First-principles data

compound & symmetry & case & functional & remark & result \\
\hline
TaCo$_{2}$B$_{4}$(010) & Immm & thickness t = 7.8 Å & DFT-HSE06 & - & near-Fermi-level density of states (DOS, window half-width ≈ 0.2 eV) 0.243 states/eV per atom \\
Sc$_{3}$NiAu$_{2}$(10$\bar{1}$0) & P$\bar{3}$m1 & thickness t = 4.0 Å & DFT-PBEsol & - & near-Fermi-level density of states (DOS, window half-width ≈ 0.2 eV) 0.999 states/eV per atom \\
AgCu$_{5}$Zn$_{4}$(110) & P4/mmm & thickness t = 4.2 Å & DFT-r2SCAN & doubtful: the cells may differ in a second way, such as a distortion that only some of them made, so their differences needn't come from the stated change & near-Fermi-level density of states (DOS, window half-width ≈ 0.2 eV) 0.400 states/eV per atom \\
Mg$_{2}$Sc$_{3}$Pd$_{4}$ & - & (0001)-oriented slab, thickness ≈ 9 Å, indices referred to the ordered cell & DFT-HSE06 & - & near-Fermi-level density of states (DOS, window half-width ≈ 0.2 eV) 0.551 states/eV per atom \\
SrMgAl$_{4}$(10$\bar{1}$0) & P6/mmm & thickness t = 16.1 Å & HLE17 & - & near-Fermi-level density of states (DOS, window half-width ≈ 0.2 eV) 0.615 states/eV per atom \\
LaRu$_{2}$GeN & Cmcm & - & DFT-HSE06 & - & near-Fermi-level density of states (DOS, window half-width ≈ 0.2 eV) 0.350 states/eV per atom \\
Sc4Ir3Ag & R-3m & (11-20) surface, 4.6 Å film & DFT-r2SCAN & doubtful & near-Fermi-level density of states (DOS, window half-width ≈ 0.2 eV) 0.571 states/eV per atom \\
Zr2BN & Cmcm & (001) surface, 12.7 Å film & DFT-HSE06 & - & near-Fermi-level density of states (DOS, window half-width ≈ 0.2 eV) 0.267 states/eV per atom \\
TaWS$_{3}$Te & Cm & two-dimensional crystal, 2 ML & r2SCAN+D3(BJ) & - & near-Fermi-level density of states (DOS, window half-width ≈ 0.2 eV) 0.495 states/eV per atom \\
LaNi$_{3}$Zn$_{2}$(110) & Cmcm & thickness t = 12.2 Å & WC & - & near-Fermi-level density of states (DOS, window half-width ≈ 0.2 eV) 0.677 states/eV per atom \\
V5WRu4 & P4/mmm & (110) surface, 4.2 Å film & DFT-r2SCAN & doubtful & near-Fermi-level density of states (DOS, window half-width ≈ 0.2 eV) 0.931 states/eV per atom \\
ZrCu2Sn & P63/mmc & (10-10) surface, 3.7 Å film & DFT-PBEsol & - & near-Fermi-level density of states (DOS, window half-width ≈ 0.2 eV) 0.444 states/eV per atom \\
Rh2Ni3 & Immm & (001) surface, 19.2 Å film & DFT-HSE06 & - & near-Fermi-level density of states (DOS, window half-width ≈ 0.2 eV) 0.377 states/eV per atom; spin polarization near the Fermi level -47.31 %; highest spin moment of any atom 1.270 μ_B \\
NiAu$_{2}$Sn$_{4}$(001) & C2/m & thickness t = 11.5 Å & DFT-PBEsol & - & near-Fermi-level density of states (DOS, window half-width ≈ 0.2 eV) 0.428 states/eV per atom \\
ordered PdIn$_{0.5}$Al$_{0.5}$ & - & (110)-oriented slab, roughly 9 angstroms thick & DFT-PBEsol & - & near-Fermi-level density of states (DOS, window half-width ≈ 0.2 eV) 0.354 states/eV per atom \\
Ti$_{3}$AgS$_{6}$ & R$\bar{3}$ & - & DFT-HSE06 & - & near-Fermi-level density of states (DOS, window half-width ≈ 0.2 eV) 0.341 states/eV per atom \\
Mg2LaAs2 & P-3m1 & - & r2SCAN+SOC & - & near-Fermi-level density of states (DOS, window half-width ≈ 0.2 eV) 0.360 states/eV per atom \\
Cr$_{5}$Ir & P4/mmm & - & PBEsol+SOC & - & near-Fermi-level density of states (DOS, window half-width ≈ 0.2 eV) 1.020 states/eV per atom; highest spin moment of any atom 0.344 μ_B; highest atom-resolved orbital moment m$_{L}$ in absolute value 0.017 μ_B \\
alpha-TiCl$_{3}$ & R$\bar{3}$ & two-dimensional crystal, 2 ML & DFT (LDA) & - & near-Fermi-level density of states (DOS, window half-width ≈ 0.2 eV) 0.801 states/eV per atom; spin polarization near the Fermi level 98.96 %; highest spin moment of any atom 0.738 μ_B \\
NbPd$_{8}$(100) & I4/mmm & thickness t = 8.2 Å & r2SCAN+D3(BJ)-ATM & - & near-Fermi-level density of states (DOS, window half-width ≈ 0.2 eV) 0.986 states/eV per atom \\
Ir3PtGa4 & P4/mmm & - & DFT-r2SCAN & - & near-Fermi-level density of states (DOS, window half-width ≈ 0.2 eV) 0.211 states/eV per atom \\
Mg$_{4}$Sc$_{5}$Ni(101) & P4/mmm & thickness t = 12.6 Å & DFT-r2SCAN & - & near-Fermi-level density of states (DOS, window half-width ≈ 0.2 eV) 0.853 states/eV per atom; highest spin moment of any atom 0.636 μ_B \\
Hf$_{2}$Zr$_{7}$(10$\bar{1}$0) & P$\bar{6}$2m & thickness t = 22.4 Å & DFT-PBEsol & - & near-Fermi-level density of states (DOS, window half-width ≈ 0.2 eV) 1.272 states/eV per atom \\
Zr$_{3}$Ir$_{2}$AuAl$_{3}$ & P$\bar{6}$2m & - & vdW-DF-cx & - & near-Fermi-level density of states (DOS, window half-width ≈ 0.2 eV) 0.319 states/eV per atom \\
La$_{2}$RhSn$_{4}$ & Amm2 & - & BEEF-vdW & - & near-Fermi-level density of states (DOS, window half-width ≈ 0.2 eV) 0.576 states/eV per atom \\
Mg4PtPdGe2 & - & (11-20) film, about 9 Å thick, with Cd for the outermost Mg & DFT-r2SCAN & - & near-Fermi-level density of states (DOS, window half-width ≈ 0.2 eV) 0.261 states/eV per atom \\
Sn$_{2}$Te$_{2}$Se & R$\bar{3}$m & two-dimensional crystal, 2 ML & rVV10 & doubtful: the k-mesh, or the interpolation on it, may be too coarse & near-Fermi-level density of states (DOS, window half-width ≈ 0.2 eV) 0.542 states/eV per atom \\
MnCu$_{3}$Al$_{4}$ & P4/mmm & - & DFT-PBEsol & - & near-Fermi-level density of states (DOS, window half-width ≈ 0.2 eV) 0.375 states/eV per atom; spin polarization near the Fermi level -38.96 %; Hill-averaged shear modulus G$_{H}$ 63.63 GPa; VRH-averaged elastic modulus E 165.8 GPa; single-crystal elastic constant C11 189.1 GPa; single-crystal elastic constant C12 123.8 GPa \\
Co$_{3}$Cu & - & (11$\bar{2}$0)-oriented slab, ~7 Å thick ({110} of the parent cubic lattice), outermost Cu replaced by Pt & DFT-PBEsol & - & near-Fermi-level density of states (DOS, window half-width ≈ 0.2 eV) 1.032 states/eV per atom; spin polarization near the Fermi level -71.59 %; highest spin moment of any atom 1.891 μ_B \\
TaNb8 & I4/mmm & (100) surface, 14.7 Å film & DFT (LDA) & - & near-Fermi-level density of states (DOS, window half-width ≈ 0.2 eV) 1.180 states/eV per atom \\
Ag2In3Sn2 & C2/m & - & DFT-HSE06 & doubtful & near-Fermi-level density of states (DOS, window half-width ≈ 0.2 eV) 0.409 states/eV per atom \\
Pd6Ga8Al & R-3 & (10-11) surface, 11.7 Å film & BLYP & - & near-Fermi-level density of states (DOS, window half-width ≈ 0.2 eV) 0.328 states/eV per atom \\